Calculated properties

CaTiPb2O6 (F-43m), on the lattice of CaZrPb2O6 by HSEsol+SOC → theoretical lowest direct band-gap energy E_dir 2.689 eV, median of the energy distribution of optical transitions 6.609 eV
WMoS2Te2 (R3m) by TASK → theoretical lowest direct band-gap energy E_dir 1.430 eV
ZnS (#194) by HSE12 → theoretical lowest direct band-gap energy E_dir 3.406 eV, median of the energy distribution of optical transitions 7.758 eV; vs experiment: ZnS (sphalerite, F-43m): band gap 3.6 eV (at Γ)
HfPbSiO5 (#15), biaxially strained by +1.5% in the (100) plane, cell otherwise fixed by SCAN+rVV10 → theoretical lowest direct band-gap energy E_dir 3.899 eV
Mn2GeSe4 (#121), uniaxially strained by -2.4% along [001] by HLE16 → theoretical lowest direct band-gap energy E_dir 1.978 eV
B7NP6 (#160) by HSE06 → theoretical lowest direct band-gap energy E_dir 1.834 eV
SnFeNbLi (#216), +1% isotropic strain within the (001) plane by r2SCANh → theoretical lowest direct band-gap energy E_dir 1.886 eV
Cd3MgTe4 (#115) by r2SCANh → theoretical lowest direct band-gap energy E_dir 2.149 eV
SnH2Br2 (#15) by evGW0@r2SCAN → theoretical lowest direct band-gap energy E_dir 6.187 eV
C4HN5 (P21/c) by HSE06+D3(BJ) → theoretical lowest direct band-gap energy E_dir 5.168 eV
CSe2 (P42/mnm), at 3 GPa by HSE06 → theoretical lowest direct band-gap energy E_dir 2.260 eV
SnSr2H8 (#12), -1% isotropic strain within the (001) plane by DD-r2SCANH → theoretical lowest direct band-gap energy E_dir 4.498 eV
Cd6Na3Rb3AsP5 (#157) by MS0 → theoretical lowest direct band-gap energy E_dir 0.562 eV
PbSrSTe (R3m) by HSE06 → theoretical lowest direct band-gap energy E_dir 2.297 eV, hole effective mass (harmonic mean over directions) 0.574 m0, Hill shear modulus 24.16 GPa, VRH Young's modulus 61.00 GPa, elastic stiffness constant C11 72.21 GPa, elastic stiffness constant C12 25.93 GPa
LaFCl2 (#160), +1.5% strain along [1-100], no Poisson relaxation by PBEsol+D3 (remark: doubtful: it relaxed to a cell whose proportions differ from the given one's by over 8%) → theoretical lowest direct band-gap energy E_dir 4.030 eV
BiSe2 (#2), at a pressure of 2 GPa by HSE12+SOC → theoretical lowest direct band-gap energy E_dir 0.406 eV, hole effective mass (harmonic mean over directions) 0.172 m0